Simulation summary

Sc5Ni2Bi in I4/mcm
functional: r2SCAN meta-GGA
Sc-projected spin moment magnitude from a calculation with spin-orbit coupling: 0.13 Bohr magnetons
total spin moment M_spin with spin–orbit coupling (SOC): 1.35 μB per formula unit